Crystal & Case & Theory & Remark & Lasting energy change (of the relaxed slab holding the Cl and whatever left it, at rest, over the untouched slab and the free projectile) [eV] \\
\hline
pristine monoclinic HfO$_{2}$($\bar{1}$11) & one impact of a neutral 25 eV Cl atom, incident along the normal, on a line that passes 0.80 Å from O 1.2 Å below the top and 1.59 Å from Hf 1.2 Å below the top, slab at 0 K & r2SCAN+rVV10 on r2SCAN geometries & not checked against measurements; one trajectory, not a mean & -0.21 \\